Computed values

Task: estimate the ωB97M-V//ωB97X-D3(BJ) result for gaseous Rh(OH)3F3 (remark: the doublet is spin-contaminated, so the true gap may be twice this).
Answer: energy of the doublet relative to the quartet 1.9 kJ mol⁻¹